First-principles data

trigonal Mg7In2 [P-31m, No. 162], neutral interstitial oxygen atom, 27-atom cell by r2SCAN → displacement d_max of the most displaced host atom 0.050 angstrom
Cs2NiBr5 [I4mm], (100) surface, 18.8 Å film by PBEsol → ionization energy 5.80 eV
monoclinic Hf2Zr2FeNiAs2 [Pm, No. 6] by LDA → average DOS within approximately ±0.4 eV of the Fermi level 0.768 states/eV per atom
cubic AgTeF6 [Fm-3m, No. 225], (110) slab, 9.1 Å film by PBEsol (remark: doubtful) → workfunction 6.67 eV
MgTi5N6 [C2/m], Sn substituting for Ti (site 1 of 3), 1 in 15 by r2SCAN → substitution energy E_sub 6.43 eV
tetragonal Ca2Ru2O7 [I4_1/amd, No. 141], ruthenium-site palladium, 1 in 8 by MACE-MPA-0 (machine-learned potential) → substitution energy E_sub 1.89 eV
Sr4BiTe2Br [I4/mmm] by MACE-MPA-0+D3(BJ) (machine-learned potential) → ΔHf -1.64 eV per atom
monoclinic ZrTa5Ru6 [P2/m, No. 10], (001) slab, 6.8 Å film by PBEsol → workfunction 4.72 eV
rhombohedral In3Ga4P3As4 [R3m, No. 160], indium-site cadmium (next to 4 As), 1 in 9 by r2SCAN0 (remark: doubtful) → net spin magnetic moment per cell 0.000 μ_B, maximum site-projected spin moment 0.000 μ_B
tetragonal GdRuSi [P4/nmm, No. 129] by PBEsol → unit-cell edge length a 4.167 angstrom, unit cell dimension c 6.578 angstrom, crystal density 8.327 g/cc, average distance from each atom to its closest neighbor 2.601 angstrom, shortest interatomic distance d_min 2.416 angstrom; vs experimental value: a = 4.173, c = 6.586 Å (CeFeSi type)
tetragonal Hf2Ge [I4/mcm, No. 140], hafnium-site barium, 1 in 16 by r2SCAN+SOC → average DOS within approximately ±0.4 eV of the Fermi level 0.534 states/eV per atom
Rh2AsBi [P21/c], (010) surface, 9.8 Å film by r2SCAN → surface energy σ 0.86 J m-2
orthorhombic In3Ga2N5 [Imm2, No. 44] by PBEsol → calculated highest occupied to lowest unoccupied eigenvalue gap 0.117 eV
trigonal SrCa3Cu4 [P3m1, No. 156], copper-site palladium (site 2 of 4), 1 in 16 by PBEsol → substitution energy E_sub -0.99 eV
KHS [Cmcm], Sb substituting for S, 1 in 8 by SCAN → net spin magnetic moment per cell 1 μ_B, maximum site-projected spin moment 0.316 μ_B
ThSi2-type YSi2 [I41/amd], Sr substituting for Y, 1 in 10 by MACE-MPA-0 (machine-learned potential) → substitution energy E_sub 1.01 eV
monoclinic Cd3Zn4SSe6 [Cm, No. 8], cadmium-site indium (site 1 of 3), 16.7% In by PBEsol → calculated widest gap in the density of states around EF 0.624 eV, calculated highest occupied to lowest unoccupied eigenvalue gap 0.000 eV
CoTeBr [Pmmn], sheet, 1 layer by MACE-MPA-0 (machine-learned potential) (remark: doubtful: it includes the strain energy of another functional's geometry) → ΔHf -0.35 eV per atom
tetragonal V2Pt3 [I4/mmm, No. 139], platinum-site palladium (next to 8 Pt and 4 V), 1 in 15 by r2SCAN → average DOS within approximately ±0.4 eV of the Fermi level 0.760 states/eV per atom
monoclinic CdHgMgO3 [Cc, No. 9] by HSE12 (remark: doubtful: it includes the strain energy of another functional's geometry) → formation energy referenced to the Cmc21 phases of Hg2MgO3 and Cd2MgO3 -2.595 meV per atom
orthorhombic FeIr2Rh [Pmm2, No. 25], (110) slab, 6.5 Å film by optB88-vdW (remark: not the ground state) → workfunction 5.12 eV
monoclinic Al5P2As2Sb [Cm, No. 8], aluminum-site germanium (next to 1 As and 3 P), 1 in 15 by HSEsol (remark: doubtful: the moment doesn't fit the electron count, so bands are partly filled on this k-mesh) → calculated highest occupied to lowest unoccupied eigenvalue gap 0.000 eV, net spin magnetic moment per cell 0.501 μ_B, maximum site-projected spin moment 0.064 μ_B
hexagonal IrCo9 [P-6m2, No. 187] by LDA (remark: doubtful: it includes the strain energy of another functional's geometry) → ΔHf 0.06 eV per atom
low-pressure Mg3BN3, boron-site iron, 1 in 8 by r2SCAN+rVV10 → net spin magnetic moment per cell 3 μ_B, maximum site-projected spin moment 3.129 μ_B
cubic LaNiBi [F-43m, No. 216], (110) slab, 4.7 Å film by BLYP → ionization energy 3.01 eV
cubic La4PoTe3 [Pm-3m, No. 221] by r2SCAN → volume per atom 34.9 A^3/atom
tetragonal WRu2Ga [P4/mmm, No. 123] by optB88-vdW → average DOS within approximately ±0.2 eV of the Fermi level 0.621 states/eV per atom, average Fermi velocity 4.751 10⁵ m/s
monoclinic Y3Ag8 [C2/m, No. 12] by MS0 (remark: doubtful: it includes the strain energy of another functional's geometry) → ΔHf -0.30 eV per atom
orthorhombic Sb2Se3 [Pnma] by r2SCAN+D3(BJ) → unit-cell edge length a 12.00 angstrom, lattice parameter b 3.983 angstrom, unit cell dimension c 11.55 angstrom; vs experimental value: a = 11.68 Å (300 K, on the paper's own axes)
tetragonal MgAgCu [P4/nmm, No. 129] by HSE06 → calculated bandgap 0.00 eV
Ag7Cu [P-1], neutral Ag vacancy (site 4 of 4), 24-atom cell by PBEsol (remark: doubtful: the k-mesh, or the interpolation on it, may be too coarse) → average DOS within approximately ±0.4 eV of the Fermi level 0.259 states/eV per atom
tetragonal NbVO5 [P4/nmm, No. 129], (100) slab, 13.5 Å film by r2SCAN → surface energy σ 0.72 J m-2